Calculated properties

Crystal; Symmetry; System; Functional; Mean atomic volume [Å3/atom]
Sc2HfZrN4; P4/mmm; 2/2 SL; PET-OMAD-S (machine-learned potential); 11